{"compound": "cubic In3GaP4", "space_group": "P-43m", "system": "Ga vacancy defect (Vac_{Ga}), optimal growth conditions for forming the defect", "method": "r²SCAN with HSE06 band edges", "formation energy with Fermi level at valence band top (charge -3) [eV]": 5.98}